Calculations on an O atom (bonded to 2 In and 1 Ga; 3.15 Å from the defect) at interstitial H (charge -1; as H on metal; nearest metals In at 1.9 Å, In at 2.3 Å, Ga at 3.2 Å, In at 3.2 Å and In at 3.3 Å) in amorphous InGaZnO4 of low density (5.53 g/cm³) with DFT (r2SCAN) (remark: such values missed their lab check; a learned potential made the glass; usually not the lowest form at this charge) yield a ¹⁷O NMR quadrupolar coupling parameter C_Q of 4.72 MHz and a η (EFG) of 0.56.